First-principles data

| crystal | symmetry | case | theory | remark | result |
|---|---|---|---|---|---|
| INT2 for Ge–O bond cleavage in Ge(OGeH$_{3}$)$_{2}$(OH)-OGeH$_{3}$ (GeO$_{2}$ cluster model) by aqueous HF$_{2}$⁻ | - | 3 further explicit waters, etchant at 1 mol/L, associative path; at this point: adduct | B3LYP-D4/C-PCM | - | Ge-O distance (bond to the leaving group) 1.986 Å; Ge-F distance (new bond) 1.863 Å; angle between the new bond and the bond to the leaving group 177 degrees |
| the reaction dmap* → CH3N(CH3)CH2C(CH3)O* + H* on Al/Ni-terminated NiAl(110) precovered with 2.4 dmap per nm² | - | 1.64 nm² cell, dmap: 1-dimethylamino-2-propoxide | harmonic transition-state theory on optB88-vdW//rev-vdW-DF2 | the same calculation in rev-vdW-DF2 missed its lab check on clean surfaces' barriers; the layer rearranges into a lower form than its reference; the layer has a lower arrangement that the search missed; the layer rearranges into a higher form than its reference, and a lower one may exist | log10 of the backward rate constant in s⁻¹ (300 °C, per site at unit coverages) 4.0 |
| TiN | Fm$\bar{3}$m, No. 225 | type-B close-packed step edge with a triangular microfacet on the Ti-terminated (111) face, unreconstructed, step height one layer, (221) vicinal with 8.6 Å terraces, most stable edge termination (PBEsol, chemical potentials midway between pure-element limits), minimum-coordination atom Ti with 3 neighbours, 0.67 extra N atoms per period beyond the crystal and its terraces | DFT-PBEsol | such dipoles came out smaller than the few measured ones | step dipole moment per period (positive if it lowers the work function) 0.413 D |
| rutile SnO$_{2}$ | P4$_{2}$/mnm, No. 136 | Mo replacing Sn, μ$_{tot}$(q = +1) = 1 μB, μ$_{tot}$(q = 0) = 2 μB | DD-r2SCAN | - | mass-weighted displacement ΔQ between the charge states (+1/0) 1.13 amu^½ Å; largest displacement of an atom between the charge states (+1/0) 0.09 Å |
| GaAs (001) (clean, c(4x4) beta reconstruction) | - | reaction Bi(CH3)3(g) → Bi(CH3)2* + CH3* (dissociative adsorption) at the two atoms of one dimer (bare As and bare As), central dimer of the block, 1.28 nm² surface cell | transition-state theory on rev-vdW-DF2//r2SCAN+rVV10 | r2SCAN+rVV10 missed its lab check on barriers | log10 of the rate of crossing the barrier in s⁻¹ (from the gas at 1 Torr, per free site, 400 °C) -9.1; log10 of the rate of crossing the barrier in s⁻¹ (from the gas at 1 Torr, per free site, 550 °C) -7.0; log10 of the rate of crossing the barrier in s⁻¹ (from the gas at 1 Torr, per free site, 700 °C) -5.5; log10 of the rate constant of crossing the barrier in s⁻¹ (from the adsorbed state, 400 °C) -0.1; log10 of the rate constant of crossing the barrier in s⁻¹ (from the adsorbed state, 550 °C) 2.3; log10 of the rate constant of crossing the barrier in s⁻¹ (from the adsorbed state, 700 °C) 4.0 |
| Zn(C$_{2}$H$_{5}$)$_{2}$(a) + WO$_{2}$Cl$_{2}$(a) → Zn(C$_{2}$H$_{5}$)$_{2}$Cl(a) + WO$_{2}$Cl(a) on a W(110) surface | - | - | harmonic transition-state theory on RPBE//rev-vdW-DF2 | a pose with a barely broken bond is lower; the path's real top is probably higher; only an estimate, as no saddle converged | log10 of the forward rate constant in s⁻¹ (200 °C, per site at unit coverages) -9.3; log10 of the forward rate constant in s⁻¹ (300 °C, per site at unit coverages) -5.4; log10 of the forward rate constant in s⁻¹ (400 °C, per site at unit coverages) -2.6 |
| zinc blende AlAs | F$\bar{4}$3m, No. 216 | Cr replacing Al, net charge: -1, number of unpaired electrons: 4 | r2SCAN + T-matrix | not checked against measurements; the defect's scattering is probably a little low; a charged defect's resonance can depend on the cell's size; leaves out scattering by the defect's spin or reorientation | lowest resonant phonon-scattering frequency (sharp or broad, from the scattering phase shifts) 1.5 THz |
| elementary step CF$_{3}$C(O)$_{2}$CHC(CF$_{3}$)O* → hfac* + O* on an Rh(100) slab | - | hfac: hexafluoroacetylacetonate | harmonic transition-state theory on r2SCAN+rVV10//rev-vdW-DF2 | the same calculation in rev-vdW-DF2 missed its lab check on barriers; the barrier may be too low, as DFT didn't follow the whole path | log10 of the forward rate constant in s⁻¹ (200 °C) 7.9; log10 of the forward rate constant in s⁻¹ (300 °C) 8.8; log10 of the forward rate constant in s⁻¹ (400 °C) 9.4; log10 of the backward rate constant in s⁻¹ (300 °C, per site at unit coverages) 1.3 |